Simulation summary

## GaAs, Si–vacancy complex (Si_As–v_Ga), μ_tot(q = -1) = 1 μB, μ_tot(q = -2) = 0 μB
DD-r²SCAN results
remark: one charge is never the lowest (negative U)
(2−/−) thermodynamic transition level above the valence band edge: 0.46 eV
(2−/−) thermodynamic transition level below the conduction band edge: 0.88 eV